{"compound": "a-InGaZnO (In:Ga:Zn = 1:2:1)", "system": "Ga atom (bonded to 4 O; 3.06 Å from the defect) (the lower in shift of 2 such) at interstitial H (charge +1; as a hydroxyl; nearest metals Ga at 2.4 Å, Ga at 2.4 Å, Zn at 2.4 Å, Ga at 2.7 Å and Zn at 2.8 Å)", "method": "DFT-r2SCAN", "remark": "not checked against measurements; a learned potential made the glass; without the cell's charged background, about 0.2 eV higher per unit of positive charge; with the core hole its sign may differ", "ΔEB(Ga 1s, initial state) with respect to the pristine-film Ga average [eV]": -0.11, "initial-state contribution to the Ga 1s binding energy shift, referenced to the same atom with no defect present [eV]": 0.04}
{"compound": "gaseous V(O)Me2", "system": "name: dimethyloxovanadium", "method": "ωB97M-V//ωB97X-D3(BJ)", "V 3d character of the excess-electron orbital in the relaxed anion [%]": 79, "V 4s character of the excess-electron orbital in the relaxed anion [%]": 15, "excess-electron orbital RMS radius (optimised anion) [Å]": 1.3}
{"compound": "the gas-phase dissociative ionization e⁻ + BH3 → BH2⁺ + H + 2 e⁻", "method": "r2SCAN-D4//ωB97X-D3(BJ)", "remark": "not checked against measurements", "thermochemical threshold at 0 K [eV]": 12.83}
{"compound": "a-InGaZnO (In:Ga:Zn = 1:3:2)", "system": "O atom (bonded to 1 In and 2 Ga at 1.85 to 2.14 Å) (the higher in coupling of 2 such), quenched sample no. 7, free of defects", "method": "HSE06 on r2SCAN geometries", "remark": "such values missed their lab check; a learned potential made the glass", "¹⁷O quadrupole coupling C_Q (eQV_zz/h) [MHz]": 5.94}
{"compound": "a-InGaZnO (In:Ga:Zn = 1:1:2)", "system": "O atom (bonded to 2 In and 2 Zn at 1.92 to 2.22 Å), quenched sample no. 5, free of defects", "method": "LAK on r2SCAN geometries", "remark": "such values missed their lab check; a learned potential made the glass", "¹⁷O quadrupole coupling C_Q (eQV_zz/h) [MHz]": -1.98}
{"compound": "an O vacancy with 2 N in place of 2 O beside it near the interface of amorphous Al2O3 on amorphous InGaZn4O7", "system": "0.2 Å into the amorphous Al2O3 from interface 1", "method": "DFT-HSE06", "remark": "one site in one model", "total spin magnetic moment (q = -2) [Bohr magnetons]": 0.00}
{"compound": "4H-SiC", "system": "complex formed by a fluorine-on-carbon substitution and a carbon antisite on the silicon site, energetically preferred configuration in each charge state", "method": "DD-r2SCAN", "remark": "not checked against measurements", "P_min (q = 0), lowest principal value of the elastic dipole tensor Pij (P > 0 for expansion) [eV]": -23.8, "intermediate eigenvalue of the elastic dipole tensor in charge state 0 (positive for lattice expansion) [eV]": 3.5, "maximum eigenvalue of the elastic dipole tensor Pij for q = 0 (positive = expansive) [eV]": 9.8}
{"compound": "AlAs", "space_group": "F-43m", "system": "tensile axis ∥ [110], all other σij = 0", "method": "DFT-r2SCAN", "ΔV/V0 at 15% tensile strain [%]": 5.9, "ΔV/V0 at 17.5% tensile strain [%]": 6.5, "ΔV/V0 at 20% tensile strain [%]": 6.9, "ΔV/V0 at 22.5% tensile strain [%]": 7.1, "ΔV/V0 at 25% tensile strain [%]": 7.1, "ΔV/V0 at 27.5% tensile strain [%]": 6.2}
{"compound": "gas-phase reaction e + In(PH3) → PH3⁺ + In + 2e", "method": "ωB97M-V//ωB97X-D3(BJ)", "remark": "not checked against measurements", "thermochemical threshold at 0 K [eV]": 9.86}
{"compound": "dissociation step *Al(C2H5)2Cl → *Al(C2H5)Cl + *C2H5 on the (111) facet of Al3Sc terminated by both Al and Sc", "method": "r2SCAN+rVV10//rev-vdW-DF2", "remark": "this method puts whole depositions too far uphill", "ΔE of reaction with adsorbates at infinite separation [eV]": -0.21}
{"compound": "gas-phase ion-pair formation e⁻ + SbH2(OMe) → SbH(OMe)⁺ + H⁻ + e⁻", "method": "B2GP-PLYP-D3(BJ)//ωB97X-D3(BJ)", "remark": "not checked against measurements", "thermochemical threshold at 0 K [eV]": 9.77}
{"compound": "the reaction star-C4* → CCC* + C* on Al/Rh-terminated RhAl(110)", "system": "star-C4: three bare carbon atoms around a fourth", "method": "r2SCAN+rVV10//rev-vdW-DF2", "remark": "the same calculation in rev-vdW-DF2 missed its lab check", "activation energy from the adsorbed reactant [eV]": 0.81}